Calculated properties

With HSE, we obtain for a neutral vacancy on the Y sublattice in Y2NiAl8 (#123) (supercell of 33 atoms) a density of states within about 0.4 eV of the Fermi level of 0.255 states/eV per atom.
With r²SCAN, we obtain for NbCo7 (Fm-3m) a density of states within about 0.4 eV of the Fermi level of 0.802 states/eV per atom, a spin polarisation near the Fermi level of -61.93 % and a largest spin moment on one atom of 2.080 μB.
Calculations on a Ga dopant on a vanadium site in MoVSe2Te2 (#187) (1/4 substitution) with MVS yield a density of states within about 0.4 eV of the Fermi level of 0.478 states/eV per atom, a spin polarisation near the Fermi level of 27.29 % and a largest spin moment on one atom of 1.204 μB.
Calculations on YV4Fe8 (#139) with r²SCAN (remark: doubtful) yield a density of states within about 0.4 eV of the Fermi level of 0.730 states/eV per atom, a spin polarisation near the Fermi level of -3.85 % and a largest spin moment on one atom of 2.579 μB.